First-principles data

[HSE03] SnBiSbTe4 (R3m, no. 160), nanosheet, 1L nanosheet (remark: doubtful): electron affinity χ = 4.3 eV
[DFT (LDA)] ZrSn2S6 (C2/m, no. 12), nanosheet, 1L nanosheet: electron affinity χ = 5.9 eV
[optB88-vdW] CsI3 (cesium triiodide) (Pnma, no. 62), (010) face, 10.2 Å slab: electron affinity χ = 4.3 eV
[DFT (r2SCAN)] Ga2NP (Pmn2_1, no. 31), (100) face, 7.0 Å slab: electron affinity χ = 3.5 eV
[DFT (PBE)] wurtzite zinc(II) selenide, (10-10) face, 10.5 Å slab: electron affinity χ = 4.0 eV; vs experimental value: ZnSe (F-43m): electron affinity = 4.09 eV (300 K)
[DFT (PBEsol)] ordered WS1.5Se0.5 (Cm, no. 8), nanosheet, 1L nanosheet (remark: doubtful): electron affinity χ = 3.8 eV
[DFT (PBEsol)] Bi2O2Se (bismuth oxyselenide) (I4/mmm, no. 139), (100) face, 3.9 Å slab: electron affinity χ = 3.5 eV
[DFT (r2SCAN)] Zr8N8Cl6IBr, nanosheet (remark: doubtful): electron affinity χ = 4.6 eV
[DFT (PBEsol)] Cu2GaBS4 (I-4), (100) surface, 7.6 Å film: electron affinity χ = 4.2 eV
[DFT (LDA)] LiZnSb (P63mc), (11-20) surface, 6.5 Å film: electron affinity χ = 4.4 eV
[PBEsol+D3(BJ)] vacancy-ordered double perovskite cesium hexachlorostannate(IV) (Fm-3m, no. 225), (111) face, 18.6 Å slab: electron affinity χ = 4.0 eV
[DFT (PBE)] ordered PbS0.5Se0.5 (R-3m, no. 166), (11-20) face, 4.3 Å slab: electron affinity χ = 3.2 eV
[DFT (PBE)] MgO (Fm-3m), (001) surface, 12.6 Å film: electron affinity χ = 1.5 eV; vs experimental value: MgO (Fm-3m): electron affinity = 1.2 eV
[PBEsol+D3(BJ)] ordered Cd0.5Zn0.5Te (R3m, no. 160), (11-20) face, 6.6 Å slab: electron affinity χ = 3.6 eV
[DFT (LDA)] AlN (aluminum nitride) (Fm-3m, no. 225), (110) face, 15.7 Å slab: electron affinity χ = 3.5 eV; vs experimental value: AlN (wurtzite, P63mc): electron affinity = 1.9 eV (298 K)
[HSE06@PBE] HgMg2SeTe2 (Imm2, no. 44), (100) face, 6.7 Å slab: electron affinity χ = 3.5 eV
[HSE06@PBE] 2H-tin(IV) sulfide, nanosheet, 1L nanosheet: electron affinity χ = 4.9 eV; vs experimental value: SnS2 (P-3m1): electron affinity = 4.24 eV
[DFT (PBE)] GeSi5 (Imm2), (100) surface, 5.8 Å film, hydrogen-capped: electron affinity χ = 3.3 eV
[HSE06@PBE] NbNO (I4_1md, no. 109), (110) face, 5.6 Å slab: electron affinity χ = 3.8 eV
[DFT (PBEsol)] pyrite-type PtP2 (Pa-3), (001) surface, 5.7 Å film: electron affinity χ = 4.9 eV
[DFT (LDA)] Sr2H3I (P-3m1, no. 164), (11-20) face, 4.2 Å slab: electron affinity χ = 1.9 eV
[DFT (PBE)] alpha-Ga2O3 (R-3c), (0001) surface, 4.5 Å film: electron affinity χ = 3.9 eV; vs experimental value: Ga2O3 (C2/m): electron affinity = 4 eV (approximate)
[hybrid DFT (HSE06)] diamond (carbon), (111) face, 12.3 Å slab, dangling bonds saturated with H: electron affinity χ = 0.8 eV
[DFT (PBEsol)] PbCa2F6 (P-3m1, no. 164), (10-10) face, 10.3 Å slab: electron affinity χ = 2.0 eV
[revPBE+D3(BJ)] delta-gallium(II) selenide (P6_3mc, no. 186), nanosheet, 2-layer: electron affinity χ = 3.7 eV; vs experimental value: GaSe (phase not stated): electron affinity = 3.35 eV
[DFT (PBEsol)] beta-hafnium nitride chloride, nanosheet, 2-layer: electron affinity χ = 4.3 eV
[DFT (PBE)] Al2In2BP5 (Cm, no. 8), (010) face, 7.7 Å slab: electron affinity χ = 4.2 eV
[WC] AgTaS3 (Cmcm, no. 63), (110) face, 6.5 Å slab: electron affinity χ = 5.1 eV
[DFT (r2SCAN)] NiCuO4 (Imma, no. 74), (110) face, 7.9 Å slab (remark: doubtful): electron affinity χ = 6.6 eV
[LAK] 3C-SiC (F-43m), (110) surface, 20.0 Å film, hydrogen-capped: electron affinity χ = 3.0 eV
[DFT (PBEsol)] ScCu2GaO4 (P-3m1), (11-20) surface, 6.2 Å film: electron affinity χ = 3.5 eV
[DFT (r2SCAN)] SnGeHf2O6, nanosheet (remark: doubtful): electron affinity χ = 2.7 eV